Ti6Co7Al16 (Fm-3m), Sc substituting for Ti, 1 in 6; GGA-PBEsol; substitution energy: -0.07 eV
LiAuH2 (R-3m); mTASK; mean electron mass: 0.16 electron masses
Mg3IrCu(1 0 0) (Cmcm), 8.9 Å film; GGA-PBEsol; computed band gap: 0.00 eV
AlBN2 (P-4m2), neutral vacancy on the N sublattice (next to 4 B), 32-atom cell; GGA-PBEsol (remark: doubtful); net spin moment of the cell: 0.121 μB; largest spin moment on one atom: 0.002 μB
V6Au (R-3), (10-10) surface, 16.1 Å film; rMS-RPBEl; work function: 4.12 eV
IrCo (R-3m); PET-OMat-S (machine-learned potential); volume: 13.0 Å³ per atom
Nb5CrMn4 (P4/mmm); AM05; density of states within about 0.2 eV of the Fermi level: 0.592 states/eV per atom; spin polarisation near the Fermi level: -10.36 %; largest spin moment on one atom: 0.422 μB
Ag4Si2SeSTe4 (Cm); mBEEF; hole mass (harmonic mean over directions): 0.709 m_e
BaPtGa3, thin film exposing the (100) face, about 11 Å thick, with Al for the outermost Ga; HSE; computed band gap: 0.00 eV
N2S3Cl2 (P2_1), 2D form, 2 layers; r²SCAN+D4; mean electron mass: 0.96 electron masses
rhombohedral LaGaO3 (R-3c), Nd substituting for La, 25% Nd; GGA-PBEsol; lattice constant a: 5.512 Å; lattice constant c: 13.23 Å; mean distance from the doped site to its 3 nearest neighbours: 2.337 Å; change in volume per atom: -0.753 %
Mg2NiGa3 (Cmcm); PET-OMat-S (machine-learned potential); lowest optical phonon at the zone centre (negative if imaginary): 33.40 cm⁻¹
KRbReBr6 (F-43m); GGA-PBEsol (remark: not the ground state); transverse speed of sound in a polycrystal: 1.226 km/s; elastic Debye temperature: 129.4 K; hole mass (harmonic mean over directions): 1.649 m_e
InGaAs2 (I-42m), neutral vacancy on the Ga sublattice (site 2 of 2), 32-atom cell, from the pure elements; r²SCAN+D3(BJ); defect formation energy: 3.67 eV
Ir3Al4 (R-3m), neutral Al-on-Ir antisite defect (11-fold site), 28-atom cell, Al-rich; GGA-PBEsol; defect formation energy: -0.95 eV
La4Pt3Au (Pmm2), neutral vacancy on the La sublattice (next to 7 Pt), 32-atom cell; HSEsol; density of states within about 0.4 eV of the Fermi level: 0.626 states/eV per atom